DFT results

| Formula | Symmetry | System | Method | Average distance between Fe and its 12 nearest neighbours [angstrom] | Average distance between Ru and its 12 nearest neighbours [angstrom] |
|---|---|---|---|---|---|
| monoclinic Ni$_2$Co$_2$RuFe | Pc, monoclinic | superlattice with a 2 + 2 repeat | PBE | 2.542 | 2.553 |